Computed values

AuAg in P-6m2 | DFT (PBEsol) | volume: 20.7 Å³ per atom
HgCd3SeTe3 in P3m1 | DFT (PBEsol) | lowest optical phonon at the zone centre (negative if imaginary): 20.11 cm⁻¹
Zr₂InC in R3m | HSEsol | density of states within about 0.2 eV of the Fermi level: 0.207 states/eV per atom | mean Fermi velocity: 6.784 10⁵ m/s
InGeS₃ in C2/m | r2SCAN+D3(BJ) | mean electron effective mass: 0.31 electron masses
beryllium dihydride (BeH₂) in I-42d, uniaxial strain ε = -3.6% along [100] | G0W0+BSE | binding energy of the lowest direct exciton: 0.845 eV | energy of the lowest bright exciton: 7.976 eV | refractive index at 589 nm with excitons: 1.811 [measured: unstrained BeH2 (phase not stated): refractive index 1.648 (at 589 nm)]
Sc4As3Se in Pm-3m | DFT-LDA | Poisson's ratio (Hill average): 0.237 | longitudinal speed of sound in a polycrystal: 5.957 km/s | transverse speed of sound in a polycrystal: 3.498 km/s | elastic Debye temperature: 431.7 K
CsLaSe₂ in P-3m1 | DFT (PBEsol) | static dielectric constant: 13.3
ScAgO₂ in P6₃/mmc, (0001) in-plane biaxial strain of -0.5% | r2SCAN meta-GGA | volume: 13.8 Å³ per atom
L12 FePt3 in Pm-3m | r2SCAN+SOC (remark: not the ground state) | net magnetic moment: 1.15 μB per atom [measured: FePt3 (disordered, Fm-3m): saturation moment per atom 1 μB (disordered by plastic deformation, 24.9 at.% Fe)]
Ge₃S₂SeTe₃ in R3, same cell size and shape as Hf₃S₂SeTe₃ | HISS | density of states within about 0.2 eV of the Fermi level: 0.502 states/eV per atom
Pb₅SnS₄Se₂ in P-3m1 | r2SCAN meta-GGA | volume: 27.2 Å³ per atom
MgGePAs in I2₁2₁2₁ | DFT (PBEsol) (remark: doubtful) | static dielectric constant: 13.2
LiRh2Al in Fm-3m | HSE06 hybrid DFT | lowest optical phonon at the zone centre (negative if imaginary): 194.9 cm⁻¹
V₄AuGa in Cmmm | MACE-MPA-0 (machine-learned potential) | shear modulus (Hill average): 51.33 GPa | Young's modulus (Hill average): 137.3 GPa | Poisson's ratio (Hill average): 0.338 | longitudinal speed of sound in a polycrystal: 4.845 km/s | transverse speed of sound in a polycrystal: 2.399 km/s | elastic Debye temperature: 328.0 K
Ti₂W in Cmcm | HSEsol+SOC | computed band gap: 0.00 eV
Ti₂RhPtSi₂ in P-6m2, same cell size and shape as Ti₂RhPtGa₂ | SevenNet-l3i5 (machine-learned potential) (remark: without LO-TO splitting) | highest zone-center phonon frequency: 259 cm⁻¹
LaInAlGe₂ in P3m1 | MS0 (remark: doubtful: it includes the strain energy of another functional's geometry) | formation energy: -0.42 eV per atom
MnRh2Al3 in P4/mmm, +3% biaxial strain in the (110) plane, other dimensions held | MS1 | net magnetic moment: 0.37 μB per atom
CdAsS₂Br in C2/m | r2SCAN meta-GGA | hole mass (harmonic mean over directions): 0.843 m_e
HgGa₂PbBr₄ in C2/m | DFT (PBEsol) | transverse speed of sound in a polycrystal: 1.138 km/s | elastic Debye temperature: 123.7 K
zirconium(IV) selenide (ZrSe₂) in I-42d | DFT-LDA | volume: 29.4 Å³ per atom
Ni₂In₂Ge in P-3m1 | r2SCAN meta-GGA | density: 8.565 g/cm³ | mean distance to the nearest neighbour: 2.558 Å | lattice constant a: 4.164 Å | lattice constant c: 5.418 Å | mean distance from the In site to its 8 nearest neighbours: 2.765 Å
MgZn6O7 in R3m | DFT (PBEsol) | hole mass (harmonic mean over directions): 0.528 m_e | shear modulus (Hill average): 40.57 GPa | Young's modulus (Hill average): 111.0 GPa | elastic constant C11: 214.7 GPa | elastic constant C12: 113.1 GPa
In₄AlBi₂Sb₃ in P1 | r2SCAN meta-GGA | mean distance from Bi to its 4 nearest neighbours: 2.889 Å